DFT results

| Compound | Symmetry | Method | Powder d$_{eff}$ in the static limit [pm/V] | Static SHG coefficient d for parallel polarizations in the optimal direction [pm/V] |
|---|---|---|---|---|
| CsLiBe2I4Cl2 | P1 | r2SCAN, static, by perturbation theory | 1.44 | 2.35 |